Relaxed structures from a DFT study of Sn at the Σ5 (210)[001] symmetric tilt grain boundary in bcc W

They can include metastable forms and reference structures, such as a clean host or a free molecule. Learned potentials proposed many of the starting structures, and made any amorphous part.

A periodic cell (SnW145), relaxed in r2SCAN with the first 21 atoms held:
146
Lattice="12.676 0 0 0 7.0861 0 0 0 26.4684" pbc="T T T"
W 3.169 1.642 0
W 10.769 1.749 0.143
W 0.669 1.755 0.319
W 5.544 4.136 1.034
W 2.366 4.169 1.057
W 8.754 4.179 1.052
W 11.907 4.211 1.064
W 7.132 6.47 1.429
W 4.016 6.428 1.463
W 10.299 6.393 1.517
W 0.834 6.362 1.565
W 5.504 6.362 24.903
W 2.322 6.428 25.006
W 8.715 6.393 24.951
W 11.882 6.47 25.039
W 0.794 4.136 25.435
W 3.972 4.169 25.412
W 7.107 4.211 25.404
W 10.26 4.179 25.416
W 5.669 1.755 26.15
W 8.245 1.749 26.325
W 5.564 1.443 2.294
W 8.788 1.415 2.392
W 2.386 1.395 2.483
W 11.906 1.38 2.52
W 0.804 3.529 3.136
W 3.97 3.544 3.102
W 7.162 3.547 3.09
W 10.341 3.542 3.117
W 5.573 5.701 3.701
W 8.741 5.693 3.738
W 2.401 5.678 3.761
W 11.908 5.675 3.78
W 0.816 0.691 4.525
W 3.995 0.699 4.479
W 7.153 0.704 4.452
W 10.318 0.697 4.509
W 2.4 2.833 5.234
W 5.571 2.837 5.178
W 8.739 2.836 5.2
W 11.907 2.836 5.255
W 0.818 4.967 5.912
W 3.987 4.963 5.875
W 7.155 4.97 5.864
W 10.323 4.964 5.892
W 5.571 0.003 6.573
W 8.737 0.002 6.596
W 2.406 7.079 6.62
W 11.907 7.077 6.64
W 0.817 2.113 7.345
W 3.985 2.115 7.328
W 7.154 2.118 7.303
W 10.323 2.115 7.344
W 2.406 4.245 8.008
W 5.572 4.246 7.966
W 8.735 4.247 7.983
W 11.905 4.244 8.028
W 3.986 6.383 8.709
W 7.153 6.392 8.692
W 10.329 6.382 8.732
W 0.819 6.382 8.772
W 5.577 1.404 9.447
W 2.413 1.392 9.484
W 8.729 1.401 9.465
W 11.899 1.386 9.505
W 0.819 3.538 10.109
W 4.007 3.545 10.098
W 10.295 3.542 10.111
W 7.142 3.556 10.086
W 5.574 5.704 10.715
W 8.72 5.692 10.735
W 2.501 5.649 10.819
W 11.832 5.614 10.883
W 3.943 0.692 11.699
W 7.162 0.731 11.666
W 10.367 0.673 11.735
Sn 0.78 0.593 12.133
W 5.567 2.887 12.165
W 8.703 2.917 12.173
W 2.433 2.982 12.177
W 11.859 3.015 12.189
W 7.055 5.33 12.898
W 4.51 5.357 13.135
W 9.542 5.44 13.218
W 1.998 5.293 13.413
W 12.03 5.301 13.562
W 0.773 2.886 14.309
W 3.921 2.905 14.292
W 10.309 2.917 14.297
W 7.125 2.953 14.267
W 5.558 0.622 14.666
W 8.652 0.646 14.689
W 2.401 0.713 14.857
W 11.806 0.735 14.883
W 7.104 5.641 15.523
W 3.894 5.677 15.66
W 10.288 5.692 15.722
W 0.768 5.733 15.767
W 5.512 3.54 16.33
W 8.703 3.543 16.339
W 2.333 3.562 16.369
W 11.874 3.573 16.381
W 7.102 1.387 16.943
W 0.765 1.425 17.047
W 3.932 1.401 16.993
W 10.275 1.413 17.013
W 5.524 6.386 17.703
W 8.68 6.39 17.721
W 2.354 6.393 17.77
W 11.859 6.397 17.784
W 7.105 4.252 18.424
W 0.766 4.259 18.506
W 3.936 4.253 18.455
W 10.274 4.256 18.478
W 2.353 2.127 19.15
W 5.523 2.123 19.115
W 8.687 2.127 19.125
W 11.856 2.129 19.161
W 3.937 0.003 19.847
W 7.106 0 19.82
W 0.765 0.013 19.901
W 10.273 0.009 19.871
W 2.352 4.973 20.595
W 5.523 4.972 20.557
W 8.69 4.975 20.572
W 11.859 4.976 20.606
W 3.939 2.841 21.237
W 7.106 2.843 21.21
W 0.766 2.846 21.293
W 10.27 2.843 21.265
W 5.523 0.698 21.94
W 2.343 0.705 21.993
W 8.694 0.703 21.961
W 11.858 0.711 22.016
W 3.939 5.686 22.706
W 7.107 5.679 22.684
W 10.274 5.697 22.731
W 0.765 5.707 22.769
W 5.536 3.533 23.333
W 8.674 3.547 23.349
W 2.368 3.549 23.368
W 11.852 3.552 23.379
W 7.107 1.383 23.948
W 3.953 1.399 23.986
W 10.223 1.417 24.075
W 0.773 1.445 24.175

A periodic cell (SnW145), relaxed in r2SCAN with the first 21 atoms held:
146
Lattice="12.676 0 0 0 7.0861 0 0 0 26.4684" pbc="T T T"
W 3.169 1.642 0
W 10.769 1.749 0.143
W 0.669 1.755 0.319
W 5.544 4.136 1.034
W 2.366 4.169 1.057
W 8.754 4.179 1.052
W 11.907 4.211 1.064
W 7.132 6.47 1.429
W 4.016 6.428 1.463
W 10.299 6.393 1.517
W 0.834 6.362 1.565
W 5.504 6.362 24.903
W 2.322 6.428 25.006
W 8.715 6.393 24.951
W 11.882 6.47 25.039
W 0.794 4.136 25.435
W 3.972 4.169 25.412
W 7.107 4.211 25.404
W 10.26 4.179 25.416
W 5.669 1.755 26.15
W 8.245 1.749 26.325
W 5.564 1.442 2.295
W 8.787 1.416 2.395
W 2.385 1.395 2.481
W 11.901 1.38 2.519
W 0.797 3.529 3.132
W 3.968 3.543 3.101
W 7.16 3.548 3.091
W 10.335 3.543 3.121
W 5.571 5.7 3.702
W 8.733 5.692 3.74
W 2.396 5.679 3.758
W 11.898 5.675 3.779
W 0.807 0.693 4.524
W 3.992 0.697 4.475
W 7.149 0.705 4.459
W 10.308 0.696 4.507
W 2.393 2.835 5.223
W 5.566 2.837 5.179
W 8.732 2.836 5.212
W 11.895 2.835 5.253
W 0.806 4.963 5.901
W 3.982 4.968 5.871
W 7.147 4.964 5.869
W 10.31 4.968 5.902
W 5.568 0.002 6.576
W 2.393 7.084 6.607
W 8.723 7.082 6.609
W 11.89 7.076 6.637
W 0.801 2.114 7.348
W 3.978 2.116 7.308
W 7.146 2.116 7.325
W 10.306 2.115 7.338
W 2.392 4.246 7.989
W 5.559 4.245 7.968
W 8.721 4.245 8.001
W 11.895 4.245 8.024
W 0.796 6.383 8.732
W 3.975 6.391 8.697
W 7.145 6.382 8.708
W 10.307 6.381 8.77
W 2.396 1.4 9.464
W 5.551 1.402 9.452
W 8.714 1.391 9.484
W 11.898 1.389 9.503
W 0.823 3.542 10.111
W 7.111 3.545 10.097
W 10.3 3.54 10.105
W 3.971 3.553 10.089
W 2.4 5.698 10.735
W 5.545 5.698 10.717
W 8.624 5.638 10.832
W 11.984 5.627 10.863
W 0.751 0.679 11.73
W 3.967 0.728 11.67
W 7.178 0.695 11.706
Sn 10.309 0.591 12.136
W 2.399 2.896 12.17
W 5.535 2.9 12.169
W 8.674 2.999 12.18
W 11.922 3.009 12.185
W 3.996 5.324 12.9
W 1.486 5.384 13.196
W 6.517 5.407 13.156
W 9.012 5.303 13.465
W 11.666 5.31 13.515
W 0.765 2.906 14.3
W 3.954 2.949 14.269
W 7.155 2.918 14.291
W 10.302 2.893 14.304
W 2.409 0.64 14.684
W 5.504 0.632 14.674
W 8.657 0.724 14.859
W 11.929 0.73 14.881
W 3.949 5.642 15.523
W 0.764 5.689 15.703
W 7.155 5.684 15.677
W 10.296 5.736 15.77
W 2.357 3.543 16.34
W 5.547 3.543 16.331
W 8.729 3.57 16.368
W 11.864 3.573 16.379
W 3.95 1.387 16.947
W 0.785 1.41 17.015
W 7.122 1.408 16.99
W 10.296 1.428 17.043
W 2.374 6.389 17.723
W 5.527 6.388 17.707
W 8.705 6.398 17.767
W 11.882 6.398 17.782
W 3.948 4.253 18.43
W 0.785 4.256 18.481
W 7.119 4.255 18.452
W 10.293 4.262 18.501
W 2.366 2.126 19.132
W 5.526 2.125 19.115
W 8.703 2.128 19.144
W 11.879 2.131 19.16
W 3.94 0.002 19.829
W 7.11 0.005 19.84
W 0.787 0.011 19.883
W 10.296 0.013 19.887
W 2.363 4.973 20.581
W 5.526 4.973 20.558
W 8.702 4.976 20.585
W 11.878 4.976 20.606
W 3.943 2.842 21.226
W 7.11 2.843 21.221
W 0.781 2.845 21.282
W 10.285 2.846 21.275
W 5.523 0.699 21.941
W 2.352 0.706 21.984
W 8.704 0.703 21.969
W 11.874 0.712 22.015
W 3.942 5.684 22.7
W 7.11 5.681 22.691
W 10.286 5.698 22.738
W 0.777 5.707 22.762
W 5.538 3.533 23.333
W 2.373 3.549 23.364
W 8.678 3.547 23.353
W 11.86 3.552 23.379
W 3.956 1.399 23.984
W 7.111 1.383 23.95
W 10.23 1.417 24.078
W 0.782 1.445 24.173

A periodic cell (SnW145), relaxed in r2SCAN with the first 21 atoms held:
146
Lattice="12.676 0 0 0 7.0861 0 0 0 26.4684" pbc="T T T"
W 3.169 1.642 0
W 10.769 1.749 0.143
W 0.669 1.755 0.319
W 5.544 4.136 1.034
W 2.366 4.169 1.057
W 8.754 4.179 1.052
W 11.907 4.211 1.064
W 7.132 6.47 1.429
W 4.016 6.428 1.463
W 10.299 6.393 1.517
W 0.834 6.362 1.565
W 5.504 6.362 24.903
W 2.322 6.428 25.006
W 8.715 6.393 24.951
W 11.882 6.47 25.039
W 0.794 4.136 25.435
W 3.972 4.169 25.412
W 7.107 4.211 25.404
W 10.26 4.179 25.416
W 5.669 1.755 26.15
W 8.245 1.749 26.325
W 5.563 1.444 2.296
W 8.786 1.414 2.39
W 2.389 1.396 2.484
W 11.906 1.381 2.517
W 0.806 3.529 3.133
W 3.972 3.546 3.108
W 7.159 3.549 3.09
W 10.339 3.542 3.115
W 5.571 5.702 3.706
W 8.735 5.694 3.734
W 2.406 5.68 3.765
W 11.911 5.677 3.776
W 0.822 0.693 4.527
W 3.996 0.699 4.483
W 7.148 0.707 4.457
W 10.315 0.696 4.499
W 2.405 2.835 5.239
W 5.568 2.838 5.191
W 8.736 2.837 5.196
W 11.908 2.838 5.241
W 0.822 4.963 5.903
W 3.99 4.966 5.89
W 7.149 4.966 5.867
W 10.321 4.971 5.883
W 8.726 0.003 6.589
W 2.413 7.077 6.63
W 5.569 7.085 6.588
W 11.912 7.085 6.621
W 3.989 2.116 7.331
W 7.147 2.119 7.322
W 10.319 2.118 7.317
W 0.823 2.114 7.351
W 2.404 4.245 8.021
W 5.571 4.246 7.99
W 8.734 4.248 7.973
W 11.907 4.247 8.001
W 0.83 6.382 8.738
W 7.147 6.385 8.702
W 10.319 6.394 8.704
W 3.99 6.382 8.758
W 2.399 1.386 9.5
W 5.577 1.393 9.47
W 8.739 1.405 9.453
W 11.9 1.4 9.476
W 0.792 3.542 10.115
W 3.989 3.54 10.102
W 7.171 3.549 10.094
W 10.308 3.555 10.094
W 8.739 5.705 10.715
W 11.89 5.693 10.742
W 5.664 5.652 10.812
W 2.332 5.613 10.885
W 0.863 0.674 11.738
W 7.108 0.7 11.692
W 10.331 0.731 11.678
Sn 3.947 0.596 12.137
W 8.734 2.892 12.167
W 11.871 2.922 12.177
W 2.353 3.014 12.19
W 5.6 2.981 12.173
W 10.214 5.332 12.906
W 7.664 5.363 13.124
W 0.025 5.449 13.226
W 5.152 5.295 13.403
W 2.513 5.3 13.566
W 0.798 2.919 14.299
W 3.939 2.887 14.306
W 7.09 2.911 14.29
W 10.294 2.954 14.272
W 8.726 0.622 14.668
W 11.817 0.653 14.7
W 2.29 0.736 14.878
W 5.57 0.713 14.85
W 10.273 5.642 15.53
W 0.774 5.692 15.726
W 7.064 5.677 15.652
W 3.934 5.733 15.763
W 8.683 3.54 16.333
W 11.869 3.544 16.348
W 2.363 3.574 16.38
W 5.502 3.563 16.363
W 0.761 1.412 17.019
W 3.93 1.424 17.037
W 7.105 1.401 16.986
W 10.272 1.387 16.954
W 8.698 6.385 17.706
W 11.846 6.389 17.735
W 2.342 6.399 17.78
W 5.524 6.394 17.76
W 7.109 4.253 18.448
W 10.275 4.252 18.441
W 0.759 4.255 18.487
W 3.931 4.26 18.491
W 5.523 2.126 19.135
W 8.698 2.124 19.121
W 11.852 2.128 19.14
W 2.341 2.128 19.157
W 7.119 0.003 19.837
W 10.28 0.004 19.845
W 0.75 0.011 19.887
W 3.928 0.009 19.873
W 2.342 4.975 20.598
W 5.524 4.972 20.574
W 8.698 4.973 20.568
W 11.855 4.974 20.592
W 7.112 2.842 21.22
W 10.275 2.842 21.25
W 0.758 2.844 21.284
W 3.933 2.843 21.251
W 5.524 0.699 21.95
W 2.334 0.706 21.995
W 8.703 0.702 21.959
W 11.855 0.711 22.007
W 3.935 5.687 22.714
W 7.113 5.681 22.69
W 10.277 5.695 22.723
W 0.759 5.707 22.764
W 5.537 3.533 23.339
W 8.676 3.546 23.347
W 2.365 3.55 23.368
W 11.851 3.552 23.375
W 3.951 1.399 23.989
W 7.11 1.383 23.95
W 10.226 1.416 24.073
W 0.773 1.445 24.173

A periodic cell (SnW145), relaxed in r2SCAN with the first 21 atoms held:
146
Lattice="12.676 0 0 0 7.0861 0 0 0 26.4684" pbc="T T T"
W 3.169 1.642 0
W 10.769 1.749 0.143
W 0.669 1.755 0.319
W 5.544 4.136 1.034
W 2.366 4.169 1.057
W 8.754 4.179 1.052
W 11.907 4.211 1.064
W 7.132 6.47 1.429
W 4.016 6.428 1.463
W 10.299 6.393 1.517
W 0.834 6.362 1.565
W 5.504 6.362 24.903
W 2.322 6.428 25.006
W 8.715 6.393 24.951
W 11.882 6.47 25.039
W 0.794 4.136 25.435
W 3.972 4.169 25.412
W 7.107 4.211 25.404
W 10.26 4.179 25.416
W 5.669 1.755 26.15
W 8.245 1.749 26.325
W 5.561 1.439 2.294
W 8.784 1.412 2.393
W 2.381 1.39 2.482
W 11.9 1.375 2.52
W 0.797 3.525 3.134
W 3.965 3.539 3.098
W 7.157 3.544 3.089
W 10.335 3.538 3.118
W 5.567 5.695 3.701
W 8.733 5.687 3.741
W 2.392 5.673 3.76
W 11.898 5.67 3.783
W 0.805 0.685 4.524
W 3.988 0.69 4.474
W 7.147 0.698 4.452
W 10.308 0.691 4.511
W 2.388 2.825 5.228
W 5.563 2.828 5.176
W 8.732 2.83 5.208
W 11.895 2.83 5.257
W 0.801 4.958 5.907
W 3.976 4.954 5.869
W 7.146 4.96 5.866
W 10.31 4.959 5.899
W 2.386 7.071 6.614
W 5.562 7.078 6.57
W 8.727 7.078 6.606
W 11.886 7.071 6.647
W 0.793 2.101 7.345
W 3.972 2.102 7.313
W 7.143 2.106 7.311
W 10.305 2.107 7.348
W 2.38 4.228 7.995
W 5.558 4.229 7.956
W 8.721 4.237 8.002
W 11.885 4.235 8.045
W 3.971 6.365 8.683
W 7.148 6.378 8.697
W 0.787 6.371 8.752
W 10.306 6.371 8.758
W 5.55 1.384 9.435
W 2.384 1.367 9.471
W 8.717 1.389 9.476
W 11.88 1.37 9.523
W 0.795 3.517 10.12
W 3.968 3.52 10.078
W 7.114 3.531 10.089
W 10.287 3.53 10.126
W 5.549 5.679 10.675
W 2.39 5.646 10.753
W 8.675 5.667 10.799
W 11.877 5.629 10.936
W 3.94 0.706 11.623
W 7.163 0.697 11.698
W 0.755 0.646 11.8
W 10.321 0.634 11.785
W 5.544 2.828 12.153
W 2.385 2.874 12.162
W 8.683 2.929 12.176
W 11.887 2.957 12.2
Sn 4.134 5.212 12.925
W 6.807 5.352 13.031
W 9.26 5.392 13.333
W 1.552 5.497 13.271
W 11.782 5.346 13.556
W 3.959 2.824 14.303
W 10.309 2.903 14.294
W 0.781 2.963 14.294
W 7.153 2.955 14.283
W 5.566 0.674 14.746
W 8.703 0.696 14.731
W 2.378 0.722 14.812
W 11.897 0.743 14.791
W 3.945 5.687 15.622
W 7.178 5.683 15.607
W 0.777 5.719 15.742
W 10.297 5.72 15.761
W 5.55 3.561 16.34
W 2.364 3.576 16.357
W 8.733 3.555 16.354
W 11.873 3.576 16.376
W 0.793 1.433 17.015
W 3.958 1.417 16.998
W 7.12 1.408 16.968
W 10.3 1.424 17.02
W 2.384 6.406 17.746
W 5.533 6.394 17.704
W 8.704 6.403 17.745
W 11.882 6.41 17.779
W 3.954 4.268 18.449
W 7.127 4.263 18.439
W 0.787 4.267 18.49
W 10.296 4.262 18.494
W 2.367 2.136 19.14
W 5.536 2.131 19.119
W 8.709 2.131 19.132
W 11.876 2.136 19.157
W 3.947 0.011 19.843
W 7.119 0.01 19.832
W 0.784 0.021 19.889
W 10.294 0.016 19.879
W 2.365 4.981 20.587
W 5.533 4.979 20.559
W 8.704 4.98 20.579
W 11.876 4.982 20.605
W 3.948 2.848 21.233
W 7.117 2.85 21.218
W 10.285 2.848 21.27
W 0.779 2.851 21.286
W 5.529 0.704 21.942
W 2.352 0.711 21.988
W 8.706 0.706 21.964
W 11.872 0.715 22.014
W 3.945 5.689 22.705
W 7.114 5.685 22.69
W 10.286 5.7 22.735
W 0.776 5.71 22.765
W 5.54 3.536 23.334
W 8.679 3.548 23.351
W 2.374 3.553 23.365
W 11.86 3.554 23.378
W 7.112 1.386 23.949
W 3.957 1.4 23.986
W 10.23 1.417 24.078
W 0.78 1.447 24.174

A periodic cell (SnW145), relaxed in r2SCAN with the first 21 atoms held:
146
Lattice="12.676 0 0 0 7.0861 0 0 0 26.4684" pbc="T T T"
W 3.169 1.642 0
W 10.769 1.749 0.143
W 0.669 1.755 0.319
W 5.544 4.136 1.034
W 2.366 4.169 1.057
W 8.754 4.179 1.052
W 11.907 4.211 1.064
W 7.132 6.47 1.429
W 4.016 6.428 1.463
W 10.299 6.393 1.517
W 0.834 6.362 1.565
W 5.504 6.362 24.903
W 2.322 6.428 25.006
W 8.715 6.393 24.951
W 11.882 6.47 25.039
W 0.794 4.136 25.435
W 3.972 4.169 25.412
W 7.107 4.211 25.404
W 10.26 4.179 25.416
W 5.669 1.755 26.15
W 8.245 1.749 26.325
W 5.563 1.44 2.295
W 8.789 1.411 2.393
W 2.385 1.391 2.483
W 11.904 1.376 2.52
W 0.801 3.524 3.133
W 3.968 3.54 3.1
W 7.16 3.542 3.087
W 10.339 3.538 3.118
W 5.571 5.695 3.701
W 8.739 5.686 3.739
W 2.398 5.674 3.763
W 11.905 5.67 3.783
W 0.811 0.687 4.529
W 3.991 0.691 4.475
W 7.151 0.696 4.451
W 10.315 0.689 4.506
W 2.396 2.827 5.232
W 5.568 2.828 5.176
W 8.739 2.826 5.204
W 11.904 2.829 5.258
W 0.811 4.956 5.909
W 3.982 4.957 5.874
W 7.152 4.955 5.861
W 10.32 4.959 5.896
W 2.394 7.074 6.62
W 5.568 7.077 6.57
W 8.736 7.073 6.599
W 11.905 7.069 6.647
W 3.979 2.103 7.318
W 7.151 2.102 7.307
W 10.321 2.102 7.338
W 0.81 2.105 7.356
W 2.397 4.235 8.011
W 5.563 4.228 7.956
W 8.737 4.227 7.985
W 11.905 4.234 8.045
W 3.968 6.376 8.702
W 7.146 6.364 8.677
W 10.326 6.37 8.748
W 0.808 6.37 8.763
W 5.565 1.381 9.436
W 2.394 1.386 9.481
W 8.727 1.367 9.465
W 11.905 1.37 9.523
W 0.821 3.528 10.129
W 3.994 3.528 10.092
W 7.141 3.52 10.075
W 10.312 3.515 10.115
W 8.717 5.645 10.747
W 5.557 5.677 10.675
W 2.434 5.665 10.807
W 11.905 5.627 10.936
W 7.162 0.706 11.619
W 3.944 0.691 11.702
W 0.782 0.629 11.79
W 10.347 0.648 11.795
W 5.556 2.825 12.151
W 2.416 2.918 12.178
W 8.716 2.878 12.161
W 11.887 2.958 12.2
Sn 6.969 5.208 12.919
W 4.297 5.345 13.043
W 1.837 5.373 13.342
W 9.545 5.515 13.267
W 11.988 5.346 13.556
W 7.124 2.823 14.301
W 0.774 2.897 14.298
W 3.929 2.951 14.286
W 10.304 2.968 14.29
W 2.374 0.697 14.738
W 5.512 0.675 14.747
W 8.697 0.72 14.808
W 11.852 0.742 14.792
W 3.891 5.686 15.615
W 7.122 5.688 15.617
W 10.296 5.718 15.741
W 0.777 5.723 15.762
W 5.52 3.563 16.338
W 2.341 3.556 16.358
W 8.708 3.576 16.352
W 11.877 3.576 16.376
W 0.771 1.425 17.026
W 3.945 1.409 16.975
W 7.107 1.419 16.994
W 10.279 1.435 17.011
W 5.531 6.396 17.704
W 8.683 6.408 17.738
W 2.363 6.403 17.753
W 11.868 6.411 17.779
W 3.936 4.264 18.447
W 7.11 4.268 18.441
W 0.772 4.262 18.502
W 10.281 4.269 18.483
W 2.354 2.132 19.141
W 5.522 2.132 19.118
W 8.697 2.138 19.133
W 11.866 2.137 19.157
W 3.938 0.012 19.843
W 7.109 0.011 19.832
W 0.772 0.018 19.894
W 10.283 0.02 19.874
W 2.356 4.979 20.59
W 5.524 4.98 20.559
W 8.696 4.984 20.576
W 11.866 4.982 20.605
W 3.939 2.849 21.235
W 7.108 2.85 21.217
W 0.771 2.85 21.289
W 10.277 2.851 21.267
W 5.522 0.704 21.942
W 2.345 0.709 21.989
W 8.699 0.709 21.964
W 11.865 0.716 22.014
W 3.94 5.69 22.706
W 7.108 5.685 22.689
W 10.279 5.701 22.733
W 0.769 5.71 22.767
W 5.537 3.536 23.334
W 2.371 3.551 23.366
W 8.675 3.55 23.35
W 11.855 3.554 23.378
W 3.954 1.401 23.985
W 7.109 1.384 23.95
W 10.227 1.419 24.076
W 0.776 1.446 24.176

A periodic cell (SnW145), relaxed in r2SCAN with the first 21 atoms held:
146
Lattice="12.676 0 0 0 7.0861 0 0 0 26.4684" pbc="T T T"
W 3.169 1.642 0
W 10.769 1.749 0.143
W 0.669 1.755 0.319
W 5.544 4.136 1.034
W 2.366 4.169 1.057
W 8.754 4.179 1.052
W 11.907 4.211 1.064
W 7.132 6.47 1.429
W 4.016 6.428 1.463
W 10.299 6.393 1.517
W 0.834 6.362 1.565
W 5.504 6.362 24.903
W 2.322 6.428 25.006
W 8.715 6.393 24.951
W 11.882 6.47 25.039
W 0.794 4.136 25.435
W 3.972 4.169 25.412
W 7.107 4.211 25.404
W 10.26 4.179 25.416
W 5.669 1.755 26.15
W 8.245 1.749 26.325
W 5.565 1.447 2.294
W 8.788 1.42 2.393
W 2.386 1.399 2.481
W 11.903 1.387 2.519
W 0.8 3.536 3.132
W 3.971 3.551 3.102
W 7.161 3.557 3.093
W 10.336 3.55 3.12
W 5.575 5.711 3.703
W 8.736 5.702 3.741
W 2.401 5.689 3.756
W 11.901 5.686 3.778
W 0.812 0.703 4.522
W 3.996 0.709 4.476
W 7.153 0.718 4.459
W 10.311 0.709 4.508
W 2.399 2.848 5.223
W 5.572 2.852 5.183
W 8.738 2.851 5.211
W 11.902 2.852 5.251
W 0.811 4.979 5.9
W 3.989 4.981 5.872
W 7.154 4.983 5.873
W 10.315 4.982 5.899
W 2.402 0.014 6.604
W 5.577 0.022 6.58
W 8.731 0.015 6.611
W 11.894 0.011 6.636
W 0.811 2.131 7.342
W 3.985 2.136 7.317
W 7.152 2.139 7.322
W 10.315 2.133 7.344
W 2.4 4.263 7.984
W 5.57 4.268 7.978
W 8.734 4.269 8.011
W 11.903 4.265 8.03
W 0.804 6.404 8.727
W 3.985 6.412 8.694
W 7.165 6.408 8.717
W 10.309 6.396 8.76
W 2.399 1.425 9.453
W 5.572 1.435 9.453
W 8.734 1.419 9.464
W 11.893 1.409 9.501
W 0.827 3.557 10.117
W 3.97 3.576 10.095
W 7.138 3.578 10.108
W 10.321 3.564 10.127
W 2.392 5.723 10.713
W 5.552 5.719 10.724
W 8.72 5.688 10.843
W 11.949 5.686 10.864
W 7.146 0.727 11.649
W 0.795 0.697 11.739
W 3.994 0.743 11.683
W 10.332 0.677 11.72
W 8.723 2.823 12.163
W 2.396 2.9 12.175
W 5.544 2.972 12.177
W 11.915 2.955 12.186
W 3.865 5.348 12.914
W 1.34 5.376 13.137
W 6.308 5.525 13.194
W 11.558 5.35 13.436
Sn 8.884 5.209 13.543
W 10.293 2.829 14.314
W 0.756 2.921 14.296
W 7.131 2.882 14.304
W 3.957 2.957 14.271
W 2.387 0.635 14.685
W 5.495 0.652 14.67
W 8.682 0.706 14.837
W 11.905 0.698 14.773
W 3.936 5.628 15.536
W 7.13 5.646 15.712
W 0.738 5.669 15.669
W 10.29 5.68 15.793
W 2.348 3.53 16.348
W 5.531 3.518 16.35
W 8.707 3.52 16.386
W 11.855 3.532 16.38
W 0.778 1.389 16.999
W 3.936 1.37 16.951
W 7.115 1.368 16.991
W 10.288 1.385 17.029
W 2.362 6.37 17.717
W 5.516 6.371 17.716
W 8.703 6.366 17.778
W 11.886 6.378 17.773
W 3.936 4.235 18.431
W 0.777 4.236 18.474
W 7.107 4.227 18.466
W 10.291 4.23 18.506
W 2.357 2.107 19.128
W 5.517 2.101 19.123
W 8.7 2.102 19.148
W 11.874 2.107 19.157
W 3.93 7.071 19.831
W 7.106 7.071 19.844
W 0.781 7.08 19.878
W 10.293 7.077 19.884
W 2.357 4.957 20.581
W 5.521 4.958 20.562
W 8.7 4.957 20.587
W 11.875 4.961 20.603
W 3.938 2.828 21.227
W 7.107 2.826 21.224
W 0.776 2.831 21.279
W 10.282 2.827 21.275
W 5.52 0.685 21.944
W 2.348 0.693 21.982
W 8.702 0.688 21.971
W 11.872 0.699 22.015
W 3.938 5.674 22.7
W 7.108 5.67 22.692
W 10.284 5.686 22.736
W 0.774 5.696 22.76
W 5.536 3.524 23.335
W 2.371 3.54 23.365
W 8.677 3.538 23.355
W 11.858 3.544 23.38
W 3.953 1.391 23.985
W 7.11 1.375 23.951
W 10.23 1.41 24.079
W 0.779 1.44 24.172
